With a mean-field microkinetic model on rev-vdW-DF2 (worse than guessing on published processes), we obtain for thermal ALD Rh on Rh(111), pulse sequence RhH(CO)4 → NH3 → H2 (doses: 10 Pa for 2 s then 100 Pa for 10 s then 100 Pa for 10 s, with 5 s purges) (remark: this model missed its lab check; the model has no sink for the precursor's carbon, so any that stays limits growth; no sign that the precursor is stable; the precursor may go on decomposing, so the real window may end far lower) an atomic layer deposition window, upper temperature (scanned 50–400 °C) of 50 °C.